Calculated properties

crystal, space group, system, theory, result
rhombohedral KZn4AsP2, R-3m, "temperature: 300, doping: 20", r2SCAN meta-GGA, "inertial (conductivity) effective mass at 300 K with 10²⁰ electrons/cm³ 0.33 m_e; Nv*K* for electrons (n = 10²⁰ cm⁻³, T = 300 K) 14.7; peak thermoelectric power factor (PF) for electrons along the most favorable axis at 300 K with a constant relaxation time of 10 fs 48.0 μW/(cm K²); p-type conductivity mass at 300 K and a doping level of 10²⁰ cm⁻³ 0.70 m_e; Fermi surface complexity factor at 300 K for a hole concentration of 10²⁰ cm⁻³ 1.5; maximum p-type power factor along the best axis at 300 K (τ = 10 fs) 9.6 μW/(cm K²)"
cubic Cs2PtI6, Fm-3m, "temperature: 300, doping: 20", r²SCAN with spin-orbit coupling, "inertial (conductivity) effective mass at 300 K with 10²⁰ electrons/cm³ 0.44 m_e; n-type PF_max (300 K, τ = 10 fs) 7.3 μW/(cm K²); peak thermoelectric power factor (PF) for electrons along the most favorable axis at 300 K with a constant relaxation time of 10 fs 7.3 μW/(cm K²); p-type conductivity mass at 300 K and a doping level of 10²⁰ cm⁻³ 1.21 m_e; maximum p-type power factor at 300 K (τ = 10 fs) 11.1 μW/(cm K²); maximum p-type power factor along the best axis at 300 K (τ = 10 fs) 11.1 μW/(cm K²)"
Hg4Te3Se, P-43m, "temperature: 300, doping: 20", r2SCAN meta-GGA, "inertial (conductivity) effective mass at 300 K with 10²⁰ electrons/cm³ 0.24 m_e; Nv*K* for electrons (n = 10²⁰ cm⁻³, T = 300 K) 1.2; p-type conductivity mass at 300 K and a doping level of 10²⁰ cm⁻³ 0.55 m_e; Fermi surface complexity factor at 300 K for a hole concentration of 10²⁰ cm⁻³ 1.4; maximum p-type power factor along the best axis at 300 K (τ = 10 fs) 4.1 μW/(cm K²)"
rhombohedral Bi2TeCl, R-3m, "temperature: 300, doping: 20", r2SCAN meta-GGA, "inertial (conductivity) effective mass at 300 K with 10²⁰ electrons/cm³ 0.24 m_e; Nv*K* for electrons (n = 10²⁰ cm⁻³, T = 300 K) 5.0; p-type conductivity mass at 300 K and a doping level of 10²⁰ cm⁻³ 0.88 m_e; Fermi surface complexity factor at 300 K for a hole concentration of 10²⁰ cm⁻³ 4.2"
trigonal TbZnSbTe, P3m1, "temperature: 300, doping: 20", r2SCAN meta-GGA, "inertial (conductivity) effective mass at 300 K with 10²⁰ electrons/cm³ 0.48 m_e; Nv*K* for electrons (n = 10²⁰ cm⁻³, T = 300 K) 4.7; peak thermoelectric power factor (PF) for electrons along the most favorable axis at 300 K with a constant relaxation time of 10 fs 20.5 μW/(cm K²); p-type conductivity mass at 300 K and a doping level of 10²⁰ cm⁻³ 0.31 m_e; Fermi surface complexity factor at 300 K for a hole concentration of 10²⁰ cm⁻³ 1.7; maximum p-type power factor along the best axis at 300 K (τ = 10 fs) 4.5 μW/(cm K²)"
tetragonal Li2HgSnTe4, I-4, "temperature: 300, doping: 20", r2SCAN meta-GGA, "inertial (conductivity) effective mass at 300 K with 10²⁰ electrons/cm³ 0.70 m_e; Nv*K* for electrons (n = 10²⁰ cm⁻³, T = 300 K) 2.0; peak thermoelectric power factor (PF) for electrons along the most favorable axis at 300 K with a constant relaxation time of 10 fs 10.5 μW/(cm K²); p-type conductivity mass at 300 K and a doping level of 10²⁰ cm⁻³ 0.67 m_e; Fermi surface complexity factor at 300 K for a hole concentration of 10²⁰ cm⁻³ 1.9; maximum p-type power factor along the best axis at 300 K (τ = 10 fs) 6.7 μW/(cm K²)"
NaCl-type TbAs, -, -, r²SCAN with spin-orbit coupling, inertial (conductivity) effective mass at 300 K with 10²⁰ electrons/cm³ 0.20 m_e; p-type conductivity mass at 300 K and a doping level of 10²⁰ cm⁻³ 0.29 m_e
Sb4Te2Se, R-3m, "temperature: 300, doping: 20", DFT-LDA, "inertial (conductivity) effective mass at 300 K with 10²⁰ electrons/cm³ 0.16 m_e; Nv*K* for electrons (n = 10²⁰ cm⁻³, T = 300 K) 18.3; peak thermoelectric power factor (PF) for electrons along the most favorable axis at 300 K with a constant relaxation time of 10 fs 35.0 μW/(cm K²); p-type conductivity mass at 300 K and a doping level of 10²⁰ cm⁻³ 0.09 m_e; Fermi surface complexity factor at 300 K for a hole concentration of 10²⁰ cm⁻³ 16.0"
orthorhombic TlGaAs2, Pmc21, "temperature: 300, doping: 20", r2SCAN meta-GGA, "inertial (conductivity) effective mass at 300 K with 10²⁰ electrons/cm³ 0.16 m_e; Nv*K* for electrons (n = 10²⁰ cm⁻³, T = 300 K) 3.0; peak thermoelectric power factor (PF) for electrons along the most favorable axis at 300 K with a constant relaxation time of 10 fs 1.5 μW/(cm K²); p-type conductivity mass at 300 K and a doping level of 10²⁰ cm⁻³ 0.53 m_e; Fermi surface complexity factor at 300 K for a hole concentration of 10²⁰ cm⁻³ 0.8; maximum p-type power factor along the best axis at 300 K (τ = 10 fs) 5.4 μW/(cm K²)"
cubic KBaP, F-43m, "temperature: 300, doping: 20", r2SCAN meta-GGA, "inertial (conductivity) effective mass at 300 K with 10²⁰ electrons/cm³ 1.04 m_e; Nv*K* for electrons (n = 10²⁰ cm⁻³, T = 300 K) 6.1; peak thermoelectric power factor (PF) for electrons along the most favorable axis at 300 K with a constant relaxation time of 10 fs 29.7 μW/(cm K²); p-type conductivity mass at 300 K and a doping level of 10²⁰ cm⁻³ 1.72 m_e; Fermi surface complexity factor at 300 K for a hole concentration of 10²⁰ cm⁻³ 8.5; maximum p-type power factor along the best axis at 300 K (τ = 10 fs) 39.0 μW/(cm K²)"
laitakarite (Bi4Se3), R-3m, -, r2SCAN meta-GGA, "inertial (conductivity) effective mass at 300 K with 10²⁰ electrons/cm³ 0.15 m_e; p-type conductivity mass at 300 K and a doping level of 10²⁰ cm⁻³ 0.26 m_e; dual-sign Seebeck coefficient at 300 K 0 uV/K; Nv*K* for electrons (n = 10²⁰ cm⁻³, T = 300 K) 11.1; Fermi surface complexity factor at 300 K for a hole concentration of 10²⁰ cm⁻³ 0.4"
La4AsP3, Pm-3m, "temperature: 300, doping: 20", PBEsol with spin-orbit coupling, inertial (conductivity) effective mass at 300 K with 10²⁰ electrons/cm³ 0.23 m_e; p-type conductivity mass at 300 K and a doping level of 10²⁰ cm⁻³ 0.42 m_e
BaCaGe, P4/nmm, "temperature: 300, doping: 20", r2SCAN meta-GGA, "inertial (conductivity) effective mass at 300 K with 10²⁰ electrons/cm³ 0.36 m_e; Nv*K* for electrons (n = 10²⁰ cm⁻³, T = 300 K) 1.0; peak thermoelectric power factor (PF) for electrons along the most favorable axis at 300 K with a constant relaxation time of 10 fs 3.5 μW/(cm K²); p-type conductivity mass at 300 K and a doping level of 10²⁰ cm⁻³ 1.11 m_e; Fermi surface complexity factor at 300 K for a hole concentration of 10²⁰ cm⁻³ 1.1; maximum p-type power factor along the best axis at 300 K (τ = 10 fs) 8.3 μW/(cm K²)"